N on O's site next to Sn on Ga's site in InGaZnO4 (space group P2/m) (Ga and Zn ordered in rows, charge +1, spin 1/2, on the O site with 2 Ga and 2 Zn at a mean 2.03 Å, about C1 symmetry, nucleus: Sn with 4 O at 1.96 to 2.14 Å and 1 N at 2.03 Å, part of the defect, 2.03 Å from the atom with the most spin) was studied in PBEsol on HSE06 geometries, where its spin density integrated over the atom's Voronoi cell equals -0.005 electrons.
Within harmonic transition-state theory on RPBE//rev-vdW-DF2, NH decomposition (NH* → H* + N*) over Mo(110) already covered by 12.5 NH per nm² (A = 1.12 nm²) (remark: the layer rearranges into a higher form than its reference, and a lower one may exist) is found to have a log10 of the forward rate constant in s⁻¹ at 200 °C of -0.1, a log10 of the forward rate constant in s⁻¹ at 300 °C of 2.2 and a log10 of the forward rate constant in s⁻¹ at 400 °C of 3.9.
The band of the rock of OH2 bonded to Al (3 modes per cell) on AlN(0001), with OH on three in four of the top Al atoms and H2O on the rest (1.0 nm² cell) was studied in r2SCAN+rVV10 (remark: not checked against measurements; the slab has an unscreened polarization field; noisy force constants), where its infrared band strength per cell for out-of-plane polarisation equals 25 km/mol.
Within ωB97M-V//r2SCAN+rVV10, O adatom on clean GaAs(110) (0.74/nm² coverage) (remark: the same calculation in r2SCAN+rVV10 missed its lab check; a bond of the surface opens) is found to have an adsorption energy, negative when adsorption is favourable of -4.30 eV and a binding energy relative to ½ O2 (negative = more stable than ½ O2) of -1.63 eV.
the reaction RuO(tmm)* → Ru(tmm)* + O* on Ru(0001) (tmm: trimethylenemethane) was studied in harmonic transition-state theory on r2SCAN+rVV10//rev-vdW-DF2 (remark: the same calculation in rev-vdW-DF2 missed its lab check on barriers; the saddle has no imaginary mode on a rigid slab), where its log10 of the forward rate constant in s⁻¹ at 200 °C equals 6.8, its log10 of the forward rate constant in s⁻¹ at 300 °C equals 7.8, its log10 of the forward rate constant in s⁻¹ at 400 °C equals 8.6 and its log10(k_rev/s⁻¹) at 300 °C, per site at unit coverages equals 5.6.
Within rev-vdW-DF2, Ta(CH3)Cl2 on Si-terminated TaSi2(10-12) (remark: the surface itself rearranges) is found to have a max. C-H bond length (adsorbate) of 1.12 Å and a max. Ta-Cl bond length (adsorbate) of 2.50 Å.
Within transition-state theory on optB88-vdW//r2SCAN+rVV10 (no better than guessing on published processes), the initial uptake of MoCl5 after the inhibitor ethanol (100 Pa; a full layer wherever it stays) on bare Mo(110) vs. methylated a-SiO2 as a SiOCH model (2.8 nm⁻² Si-CH3, 1.4 nm⁻² OH) (gas-phase precursor at a pressure of 10 Pa) (remark: r2SCAN+rVV10 missed its lab check on sticking probabilities; first steps on ideal surfaces, not a film's selectivity; one patch of a glass that a learned potential made; the slab may have a lower form; this approach missed its lab check on selectivity; uptake on Mo(110) is rough; uptake on SiOCH is rough) is found to have a log10 of the uptake rate ratio of Mo(110) to SiOCH at 250 °C of 2.3, a log10 of the uptake rate ratio of Mo(110) to SiOCH at 400 °C of 2.9 and a log10 of the uptake rate ratio of Mo(110) to SiOCH at 550 °C of 3.2.
Within LAK on r2SCAN geometries, an In atom (neighbours O at 2.05, 2.05 and 2.13 Å; nearest metal Zn at 3.32 Å; 1.98 Å from the defect) with the most spin in its sphere at an O vacancy (charge +1; the missing O was bonded to 2 In and 2 Zn; nearest metals In at 2.0 Å, Zn at 2.1 Å, In at 2.2 Å, Zn at 2.6 Å and Ga at 3.6 Å) in amorphous In-Ga-Zn oxide (In:Ga:Zn = 5:1:6) (remark: not checked against measurements; a learned potential made the glass; the isotropic part lacks core polarization; this form is never the stable one in HSE06) is found to have a Fermi contact term for ¹¹⁵In of 4217 MHz, a principal ¹¹⁵In hyperfine coupling constant of least magnitude of 4101 MHz, a middle eigenvalue of the In-115 hyperfine matrix (ordered by magnitude) of 4104 MHz and a principal ¹¹⁵In hyperfine coupling constant of greatest magnitude of 4446 MHz.
Within LDA, Dy-doped m-HfO2 (P21/c), 12.5 cat% Dy, with 3.12% compensating O vacancies (unstressed, disorder represented by a single Hf28Dy4O62 quasirandom cell) is found to have an εr^S (static, mean) of 17.2, a smallest principal component of the clamped static dielectric tensor of 14.8, a second-largest principal static permittivity at constant strain of 17.6 and a largest principal static εr at constant strain of 19.3.
Within r2SCAN, zinc blende AlN with Zn on 25% of the cation sites and Ta on 12.5% of the cation sites (stress-free, one quasi-random Al30Zn12Ta6N48 cell) (remark: not checked against measurements) is found to have an a of 4.485 Å.
Within PBE0-D3(BJ)//ωB97X-D3(BJ), the gas-phase dissociation RuOCl → RuCl + O (remark: not checked against measurements; a ground state's spin is unsure) is found to have a dissociation energy at 0 K of 4.59 eV.
The etch step (*Si)3Si(OH) + H2O(g) + H2O(g) → (*Si)2Si(OH)2 + *SiH + H2O(g) (H2O breaking the Si-Si back bond, with a second H2O as the proton's relay) on Si(111):H (1 H per top Si) (in-plane cell area of 1.15 nm²) was studied in transition-state theory on r2SCAN+rVV10 (remark: this method missed its lab check on barriers), where its log10 of the forward rate constant (s⁻¹) at 25 °C, starting from the adsorbed reactant equals -27.7, its log10 of the forward rate constant (s⁻¹) at 250 °C, starting from the adsorbed reactant equals -11.4 and its log10 of the forward rate constant (s⁻¹) at 600 °C, starting from the adsorbed reactant equals -2.7.
Within harmonic transition-state theory on optB88-vdW//rev-vdW-DF2, the reaction (MeCp)* → cyclo[C(CH2)CHCHCHCH]* + H* on Sc/Si-terminated ScSi(010) (axes c < a < b) (remark: the same calculation in rev-vdW-DF2 missed its lab check on barriers) is found to have a log10 of the forward rate constant in s⁻¹ at 200 °C of 4.0, a log10 of the forward rate constant in s⁻¹ at 300 °C of 5.6, a log10 of the forward rate constant in s⁻¹ at 400 °C of 6.7 and a log10(k_rev/s⁻¹) at 300 °C, per site at unit coverages of 3.9.
The reaction O-[C4H12NSi]* + Hf(OtBu)4 → O-Hf(OtBu)3* + [C4H12NSi]OtBu (Hf(OtBu)4 = tetrakis(tert-butoxo)hafnium) at a full inhibitor layer of bis(dimethylamino)dimethylsilane (bound by SiMe2(NMe2)2 + H* → SiC4H12N* + C2H7N; 1.7 per nm²) on amorphous HfO2 with 6.7 OH per 100 Å² of surface (supercell area of 1.19 nm²) was studied in optB88-vdW//r2SCAN+rVV10 (remark: not checked against measurements; from a constrained structure, not a true saddle; one patch of a glass that a learned potential made), where its transition-state energy relative to the separated reactants equals 1.00 eV.
the reaction CH3N(CH2)CH3* → CH3N(CH)CH3* + H* on Al-terminated Al3Ti(110) was studied in rev-vdW-DF2, where its length of the breaking C-H bond in the transition state equals 1.76 Å, its abs(ν_imag) at the TS, rigid slab equals 847 cm⁻¹, its Q_ads^TS (Bader, net) equals -1.69 e and its ΔE_ZPE‡ for the forward reaction equals -0.20 eV.
An inhibitor layer of aniline (bound by aniline + OH* → C6H6N* + H2O) on hexagonal La2O3(0001) surface with a hydroxyl density of 10.0 OH/nm² (supercell area of 1.20 nm²) was studied in rev-vdW-DF2//r2SCAN+rVV10 (remark: r2SCAN+rVV10 missed its lab check on layers' densities and losses; sensitive to the site; the full layer is unfavourable at 200 °C and 100 Pa; the slab has a lower form), where its areal density at saturation (limit: no sites left, or further molecules bound more than 0.6 eV less strongly than the first) equals 3.3 molecules per nm².
Iodine on the oxygen site at the (10-10) inversion domain boundary (IDB*) in ZnO (space group P63mc) (defect charge of +1) was studied in PBEsol on r2SCAN geometries (remark: not checked against measurements), where its ΔE_seg (site adjacent to the fault plane, nearest position, negative = segregation favored) equals -0.036 eV and its ΔE_seg (most favorable site near the fault, negative = segregation favored) equals -0.061 eV.
an extra Cu atom in amorphous HfO2 (charge +2, mean over cells' lowest sites) was studied in r2SCAN (remark: a learned potential made the glass), where its q_Bader(Cu) equals 1.14 e and its net spin moment equals 1 Bohr magnetons.
Within CCSD(T)//ωB97X-D3(BJ), the gas-phase dissociation GeHMe → GeMe + H (remark: not checked against measurements) is found to have a dissociation energy at 0 K of 2.92 eV.
the gas-phase dissociative ionization e⁻ + AlMe2(O2CH) → AlMe2⁺ + O2CH + 2 e⁻ was studied in r2SCAN-D4//ωB97X-D3(BJ) (remark: not checked against measurements), where its thermochemical onset at 0 K equals 11.92 eV.
an extra Na atom in ordinary-density amorphous SiO2 built by bond switching (+1 charge state, average over supercells) was studied in r2SCAN (remark: not checked against measurements; the glass is a bond-switching model), where its barrier for 10 Å migration out of its deepest site equals 0.44 eV.
Within r2SCAN-D4//PBE0-D3(BJ), the gas-phase reaction Ti(NEt2)4 + H2 → TiH(NEt2)3 + HNEt2 (remark: not checked against measurements) is found to have a ΔH_298K for the reaction of 80.0 kJ/mol.
Within LAK on r2SCAN geometries, a Zn atom (bonded to 4 O; 2.47 Å from the defect) at an O vacancy (charge +2; the missing O was bonded to 1 Ga and 3 Zn; nearest metals Zn at 2.0 Å, Zn at 2.3 Å, Zn at 2.5 Å, Ga at 3.2 Å and Ga at 3.2 Å) in amorphous GaZnO_x (Ga/Zn = 1/1) (remark: such values missed their lab check; a learned potential made the glass; includes a lasting rearrangement of the glass) is found to have a C_Q (e²qQ/h) of ⁶⁷Zn of 33.4 MHz.
An O atom (neighbours Ga at 1.80 Å (which has 4 O), In at 2.14 Å (6 O), In at 2.22 Å (6 O)) in amorphous InGaO_x (In/Ga = 1/1) (quenched structure 4, no defects, broadening of 1 eV, energy axis shifted so the ZnO peak matches experiment) was studied in r2SCAN with half a core hole (remark: such values missed their lab check; a learned potential made the glass), where its O K-edge onset energy (σ = 0.25 Mb) equals 531.92 eV, its centre of gravity of the oxygen K-edge X-ray absorption spectrum over 528–548 eV equals 538.89 eV, its oxygen K-edge absorption peak energy (1st of 4 peaks) equals 534.0 eV, its E_peak (O K-edge XAS, 2nd of 4 peaks) equals 535.9 eV, its photon energy at the 3rd of 4 O K-edge absorption maxima equals 540.4 eV and its O K-edge XAS peak position (4th of 4 peaks) equals 546.1 eV.
The reaction GeH4(g) → GeH3* + H* (dissociative adsorption; GeH3 goes to the Ge atom and H to the Si atom) at neighbouring atoms of two dimers in one row (bare Si and bare Ge) on bare silicon (001) wafer surface, 2×1 reconstructed (surface supercell of 2.36 nm²) was studied in HSE06-D3(BJ)//r2SCAN+rVV10 (remark: not checked against measurements; a state with two lone dangling bonds may have a lower, spin-polarized form), where its reaction energy relative to the separated reactants equals -1.96 eV.
Within a collision-limit estimate on PBE0-D3(BJ), the gas-phase reaction MnCl → Mn + Cl (remark: not checked against measurements) is found to have a log10 of an upper bound on the high-pressure rate constant in s⁻¹ at 200 °C of -26.2, a log10 of an upper bound on the high-pressure rate constant in s⁻¹ at 300 °C of -19.2 and a log10 of an upper bound on the high-pressure rate constant in s⁻¹ at 400 °C of -14.2.
Within r2SCAN+rVV10, the reaction CH3* → CH2* + H* (decomposition of an adsorbed fragment; the group's H moves to a surface C atom that is two bonds from its site) at two neighbouring top atoms (C-CH3 and bare C) on otherwise H-covered diamond(111) (simulation cell of area 0.88 nm²) is found to have a μz(TS) − μz(initial surface) per cell with z pointing out of the surface of -0.01 e Å and a change in the cell's outward dipole (with the products adsorbed, from the surface before the step) of 0.04 e Å.
Within LAK on r2SCAN geometries, an H atom (of a hydroxyl; nearest O at 0.978 and 2.00 Å; its O has In at 2.18 Å (which has 6 O), Zn at 2.20 Å (6 O), In at 2.25 Å (6 O)) at interstitial H (charge +1; as a hydroxyl; nearest metals In at 2.6 Å, Zn at 2.6 Å, In at 2.6 Å, In at 2.6 Å and In at 2.7 Å) in amorphous indium gallium zinc oxide with an atomic ratio of In:Ga:Zn = 5:1:3 (remark: such values missed their lab check, which had only other elements; a learned potential made the glass) is found to have a nuclear quadrupole coupling constant C_Q of ²H of 0.252 MHz and an EFG tensor asymmetry of 0.05.
Within B3LYP-D4/C-PCM, the fifth transition state in the aqueous cleavage of the Si-N bond of Si(NH2)2F-NHSiH3 (a cluster model of silicon nitride) by NH2O⁻ (3 further explicit waters, etchant at 1 mol/L, associative path; at this point: Si-N breaks) (remark: the vibrations don't confirm a saddle) is found to have a length of the Si–N bond to the leaving group of 2.865 Å and a modulus of the imaginary frequency ωi of 23 cm⁻¹.
the gas-phase dissociative ionization e⁻ + nBuOH → CH3CH2CH2CHOH + H⁺ + 2 e⁻ (parent molecule: 1-butanol) was studied in PBE0-D3(BJ)//ωB97X-D3(BJ), where its thermochemical onset at 0 K equals 17.46 eV.
SiH2F2 on Si-terminated NiSi2(111) was studied in r2SCAN+rVV10//rev-vdW-DF2 (remark: the same calculation in rev-vdW-DF2 missed its lab check), where its surface binding energy of the adsorbate, Eb (negative if bound) equals -0.24 eV and its energy of formation from HF(g), SiH4(g) and H2(g) equals -2.84 eV.
gaseous Al(CH3C(CH3)O)(CH3)2 was studied in ωB97M-V//ωB97X-D3(BJ), where its ground-state multiplicity equals 2.